attack of HF2⁻ on SiF3-OSn(OH)3 (a cluster representing tin silicate) that breaks the Si–O bond in water, 1 M etchant, 3 more waters treated explicitly, associative channel | r²SCAN-D4/SMD//B3LYP-D4 (remark: this method missed its lab check; includes the metal's uptake of water; the metal may hold too few waters; forms with a further bridge, which can be much lower, were left out) | Gibbs energy of the third intermediate relative to the separated reactants (adduct, 25 °C): -81.8 kJ/mol | Gibbs energy of the fourth intermediate relative to the separated reactants (adduct, 25 °C): -80.7 kJ/mol | Gibbs energy of the fifth transition state relative to the separated reactants (Si-O breaks, 25 °C): -54.6 kJ/mol | Gibbs energy of the product complex relative to the separated reactants (25 °C): -99.3 kJ/mol
Ta impurity at the coincidence-matched Cu(111)/bilayer-graphene heterointerface, area per solute 0.66 nm², commensurate at 12:13 surface cells, twist angle of 16.1°, in-plane strains of -1.5% and -1.5% in the graphene | r²SCAN+rVV10 (remark: not checked against measurements; an idealized interface, with no sites tried inside the graphene) | free-surface segregation energy from a substitutional site in bulk Cu (negative if bound) (solute on the Cu fracture surface): -0.02 eV
a-In-Ga-O (cation ratio In:Ga = 1:5), O atom (neighbours Ga at 1.81 Å (which has 4 O), Ga at 1.92 Å (3 O), In at 2.12 Å (5 O); 2.17 Å from the defect) at an O vacancy (charge 0; the missing O was bonded to 4 Ga; nearest metals Ga at 1.3 Å, Ga at 1.6 Å, Ga at 2.3 Å, Ga at 2.3 Å and Ga at 3.4 Å) | LAK with a full core hole on r²SCAN geometries (remark: such values missed their lab check; a learned potential made the glass) | shift of the onset of the O K-edge absorption (relative to the same atom without the defect): -0.10 eV | shift of the centroid of the O K-edge absorption (relative to the same atom without the defect): -0.67 eV
amorphous In-Ga oxide (In:Ga = 1:2), Ga atom (bonded to 4 O at 1.82 to 1.98 Å), defect-free, quenched sample 7 | r2SCAN meta-GGA (remark: such values missed their lab check; a learned potential made the glass) | quadrupole coupling C_Q of ⁷¹Ga: -14.8 MHz | field-gradient asymmetry η: 0.49
reaction Al(CH3CH(CH2)CH3)2* → Al(CH3CH(CH2)CH3)* + CH3CH(CH2)CH3* on Al/Cu-terminated θ-CuAl2(101) | harmonic transition-state theory on r²SCAN+rVV10//rev-vdW-DF2 (remark: the same calculation in rev-vdW-DF2 missed its lab check on barriers) | log10 of the forward rate constant in s⁻¹ (200 °C): 8.9 | log10 of the forward rate constant in s⁻¹ (300 °C): 9.6 | log10 of the forward rate constant in s⁻¹ (400 °C): 10.0 | log10 of the backward rate constant in s⁻¹ (300 °C, per site at unit coverages): 7.5
Mo2C (space group Pbcn), decohesion between adjacent (010) planes, isotypic with ζ-Fe2N, a < c < b, fracture between planes spaced 1.54 Å, each face ending in Mo and C atoms | r2SCAN meta-GGA (remark: r2SCAN probably overstates the clean faces' magnetism) | traction (at a rigid opening of 0.15 Å): 24.9 GPa | traction (at a rigid opening of 0.3 Å): 39.1 GPa | traction (at a rigid opening of 0.45 Å): 45.8 GPa | traction (at a rigid opening of 0.6 Å): 47.6 GPa | traction (at a rigid opening of 0.8 Å): 45.5 GPa | traction (at a rigid opening of 1.05 Å): 39.0 GPa
c-In2O3, magnesium–vacancy defect pair (Mg_In–V_In), energetically preferred configuration in each charge state | HSE06 hybrid DFT (remark: the pair may not be bound; the supercell may bias an open shell's anisotropy; its two charges lie on unlike sites or axes; not checked against measurements) | transition level above the valence band top at a hydrostatic volume change of -1.5% (-1/-3): 2.628 eV | transition level above the valence band top at a hydrostatic volume change of +1.5% (-1/-3): 2.515 eV | transition level above the valence band top at -2% biaxial strain in the (001) plane in the most favourable orientation (-1/-3): 2.624 eV | transition level above the valence band top at -1% strain under uniaxial stress along [110] in the most favourable orientation (-1/-3): 2.601 eV | transition level above the valence band top at +1% strain under uniaxial stress along [110] in the most favourable orientation (-1/-3): 2.564 eV
amorphous In-Ga oxide (In:Ga = 1:1), In atom (bonded to 6 O; 2.34 Å from the defect) at an O vacancy (charge 0; the missing O was bonded to 1 In and 2 Ga; nearest metals Ga at 1.5 Å, Ga at 1.7 Å, In at 2.3 Å, In at 3.5 Å and In at 3.6 Å) | r2SCAN meta-GGA (remark: such values missed their lab check, which had only other elements; a learned potential made the glass) | quadrupole coupling C_Q of ¹¹⁵In: 331 MHz | field-gradient asymmetry η: 0.43
monoclinic HfO2 (space group P21/c), Mg on Hf's site next to Ti on Hf's site, net spin 0 μB at charge 0 and 1 μB at charge -1, in a metastable form at charge -1 | HISS (remark: one charge is never the lowest (negative U); such barriers missed their lab check, and real ones can be far lower) | classical capture barrier from the configuration-coordinate curves (electron capture at charge 0): 0.38 eV | Marcus capture barrier (electron capture at charge 0): 0.41 eV
hexagonal La2O3 (space group P-3m1), Al on La's site next to Al on La's site, charge 0, Ci but nearly C2h symmetry, local vibrational mode: the 4th highest of 7 | r2SCAN meta-GGA | share of the mode's kinetic energy (on one of the defect's two Al): 0.23 | share of the mode's kinetic energy (on the other of the defect's two Al): 0.23 | share of the mode's kinetic energy (on an O 1.81 Å from the defect's Al, the higher in share of 2 such): 0.15 | share of the mode's kinetic energy (on an O 1.81 Å from the defect's Al, the lower in share of 2 such): 0.14 | share of the mode's kinetic energy (on an O 1.77 Å from the defect's Al, the highest in share of 4 such): 0.06 | share of the mode's kinetic energy (on an O 1.77 Å from the defect's Al, the 2nd highest in share of 4 such): 0.06
IrO2 (space group P4_2/mnm), Ca impurity, chemical-potential range limited by precipitation of the pure elements or by vacancies forming spontaneously, without other compounds as competing phases | RPBE on r²SCAN geometries (remark: the same calculation in r2SCAN missed its lab check; this route is in doubt) | equilibrium activation energy of diffusion by Ir vacancies, from its most stable site (Ir-rich): 6.35 eV | equilibrium activation energy of diffusion by Ir vacancies, from its most stable site (O-rich): 4.53 eV
gas-phase ligand-exchange reaction TaH(CH3)3Cl + SiH4 → TaH2(CH3)3 + SiH3Cl | transition-state theory with Eckart tunneling on ωB97M-V//ωB97X-D3(BJ) (remark: not checked against measurements) | log10 of the reaction probability per collision (100 °C, high-pressure limit): -16.8 | log10 of the reaction probability per collision (200 °C, high-pressure limit): -14.2 | log10 of the reaction probability per collision (300 °C, high-pressure limit): -12.5 | log10 of the reaction probability per collision (400 °C, high-pressure limit): -11.3
α-cristobalite SiO2(101) with 4.9 single silanols per nm², reaction O-SiH2I* + OH → O-SiHI* + H2O (hydrogen abstraction by a radical; following O-H* + SiH2I2 → O-SiH2I* + HI; the grafted Si is bonded to one O of the surface), 1.63 nm² cell | HSE06-D3(BJ)//r²SCAN+rVV10 (remark: not checked against measurements; no other adsorption site was searched) | adsorption energy before reaction (negative if bound): -0.34 eV
α-Ge, indium–vacancy pair (In_Ge–V_Ge), at the measured lattice, charge -3, atom: Ge with 3 Ge at 2.46 to 2.49 Å and 1 In at 2.83 Å, 2.2 Å from the defect | r²SCAN ΔSCF (remark: such values missed their lab check; one k-point can split like atoms by about 0.3 eV) | core-level Ge 2p binding-energy shift (relative to the perfect crystal): -1.09 eV | initial-state part of the Ge 2p shift (relative to the perfect crystal): -1.01 eV | final-state (screening) part of the Ge 2p shift (relative to the perfect crystal): -0.08 eV
intermediate in the aqueous cleavage of the Si-N bond of SiH3-NHSiH3 (a cluster model of hydrogen-rich nitride or polysilazane) by H3PO4, 3 further explicit waters, etchant at 1 mol/L, associative path; at this point: adduct | ωB97M-V/SMD//B3LYP-D4 | Si-N Wiberg bond order (bond to the leaving group): 0.34 | intrinsic atomic orbital charge on the central Si: 0.95 e | intrinsic atomic orbital charge on the leaving N: -0.95 e | Si-O Wiberg bond order (new bond): 0.49
rutile TiO2 (space group P42/mnm), Ru on Ti's site, net spin 2 μB at charge 0 and 1 μB at charge -1 | DD-r²SCAN (remark: depends on the cell's size) | mass-weighted displacement ΔQ between the charge states (0/-1): 1.37 amu^½ Å | largest displacement of an atom between the charge states (0/-1): 0.07 Å
Al(CH3)2Cl(a) → Al(CH3)2(a) + Cl(a) on Al-terminated Al3Ta(110) predosed to a coverage of 7.2 Br atoms/nm², slab area 1.4 × 10⁻¹⁴ cm² per cell | optB88-vdW//rev-vdW-DF2 (remark: the same calculation in rev-vdW-DF2 missed its lab check on clean surfaces' barriers; the surface itself rearranges; the layer rearranges into a lower form than its reference; the layer has a lower arrangement that the search missed; counts from the reactant's rearranged layer; may include a further rebuilding of the surface) | activation barrier from the adsorbed reactant: 0.60 eV
clean InSb(110), reaction Zn(CH3)2(g) → ZnCH3* + CH3* (dissociative adsorption; ZnCH3 goes to the Sb atom and CH3 to the In atom) at two bonded surface atoms (bare In and bare Sb), 1.80 nm² cell | transition-state theory on r²SCAN+rVV10 (remark: this method missed its lab check on barriers; a lower path may exist) | log10 of the rate of crossing the barrier in s⁻¹ (from the gas at 1 Torr, per free site, 300 °C): 2.8 | log10 of the rate of crossing the barrier in s⁻¹ (from the gas at 1 Torr, per free site, 400 °C): 2.7 | log10 of the rate of crossing the barrier in s⁻¹ (from the gas at 1 Torr, per free site, 500 °C): 2.6 | log10 of the rate constant of crossing the barrier in s⁻¹ (from the adsorbed state, 300 °C): 7.7 | log10 of the rate constant of crossing the barrier in s⁻¹ (from the adsorbed state, 400 °C): 8.5 | log10 of the rate constant of crossing the barrier in s⁻¹ (from the adsorbed state, 500 °C): 9.0
β-Si3N4 (0001) with surface densities of 6.0 nm⁻² for NH2 and 6.0 nm⁻² for NH, Cl atom (in a molecule with no bond to the surface; bonded to Cl) of intact adsorbed Cl2, surface coverage 0.67 nm⁻² | HSE06 ΔSCF on r²SCAN+rVV10 geometries (remark: not checked against measurements; less sure, as electrons probably drifted into a level that the hole pulls down; a charge-transfer final state, so the main line may lie higher) | core-level Cl 2p3/2 binding-energy shift (relative to Cl bonded to Cl in gaseous Cl2): -5.50 eV
Ta2AlC (space group P6_3/mmc), vacancy-assisted rhodium migration, on the Al sublattice, in a pair with one Al vacancy | optB86b-vdW on r²SCAN geometries (remark: not checked against measurements; activation energies built on it missed their lab check) | migration barrier (within the (001) plane): 0.75 eV | top of the highest hop in which the guest moves (above the lowest guest-vacancy pair): 0.75 eV
elementary step *SiHCl → *SiH + *Cl on the Ni/Si-terminated (010) facet of NiSi in the cell setting with b < a < c | rev-vdW-DF2 (remark: this method missed its lab check; the saddle is mainly another motion than the bond's breaking) | activation barrier from the adsorbed reactant: 0.45 eV
alpha-Al2O3, germanium–zinc defect pair (Ge_Al–Zn_Al), energetically preferred configuration in each charge state | r2SCAN meta-GGA (remark: the pair may not be bound; not checked against measurements) | relaxation volume (charge -2, Fermi level at the valence band top): 18.3 Å³ | relaxation volume (charge -2, Fermi level at the conduction band bottom): 2.4 Å³ | slope of the formation energy with tensile biaxial strain in the (001) plane (charge -2, Fermi level at the valence band top): -730 meV/% | slope of the formation energy with tensile strain under uniaxial stress along [100] (charge -2, Fermi level at the valence band top, minimum over orientations): -289 meV/% | slope of the formation energy with tensile strain under uniaxial stress along [100] (charge -2, Fermi level at the valence band top, maximum over orientations): -240 meV/%
amorphous Ga-Zn oxide (Ga:Zn = 5:1), O atom (bonded to 3 Ga; 3.34 Å from the defect) at an O vacancy holding one H (charge +1; as H on metal; the missing O was bonded to 2 Ga and 1 Zn; nearest metals Ga at 1.6 Å, Zn at 2.3 Å, Ga at 2.8 Å, Ga at 2.8 Å and Ga at 3.2 Å) | HSE06 on r²SCAN geometries (remark: such values missed their lab check; a learned potential made the glass) | quadrupole coupling C_Q of ¹⁷O: 5.59 MHz
clean Ir(111), band of the up-and-down vibration of H bonded to three Ir (one mode per cell) at the reacting site after the step SiHMe3 → SiMe3* + H*, computational cell 1.0 nm² in area | rev-vdW-DF2 (remark: not checked against measurements; the product may have lower forms) | infrared intensity (per cell, field normal to the surface): 0.0 km/mol